First-principles data

Crystal & Space group & Theory & Interband ε2 averaged over 800–2500 nm \\
\hline
Zr6PtAl2 & P-62m & r2SCAN meta-GGA & 27 \\
La3Mg2Sn4 & C2/m & r2SCAN meta-GGA & 26 \\
La4Pd5Au2 & P2/m & r2SCAN meta-GGA & 31 \\
Zr2GaSb & P21/m & r2SCAN meta-GGA & 34 \\